DFT results

With r2SCAN+rVV10, we obtain for (Mg, Si)-codoped w-AlN with Mg on 8.33% and Si on 8.33% of cation sites (fully relaxed, single Al40Mg4Si4N48 SQS) an ECN(N) of 3.8 and an average bond length lav of N of 1.880 angstrom. Calculations on a C atom (in C8H10O2Ru; bonded to 3 C and Ru; one of 2 alike) of reacted tricarbonyl(2,3-dimethylbutadiene)ruthenium (split into C8H10O2Ru (on W) and CO (on W)) on bare (110)-oriented tungsten surface (θ = 0.88 nm⁻²) with r2SCAN ΔSCF on r2SCAN+rVV10 geometries (remark: its lab check passed, but had no case like this; other products may be lower; a charge-transfer final state, so the main line may lie higher) yield an EB(C 1s) (EF = 0, calibrated to one experimental line) of 284.77 eV. With ωB97M-V with measured sublimation enthalpies, we obtain for the reaction 1/2 [RhCl3]2(g) + 3/2 HCOOH(g) → Rh(s) + 3/2 CO2(g) + 3 HCl(g) (remark: this method missed its lab check) a ΔrH(298 K) of -2.71 eV. Calculations on wurtzite AlN with In on 4.17% of the cation sites and La on 4.17% of the cation sites (stress-free, one quasi-random Al44In2La2N48 cell) with DFT-r2SCAN yield a static dielectric constant perpendicular to c at fixed strain of 8.76 and a static k value along c at fixed strain of 10.30.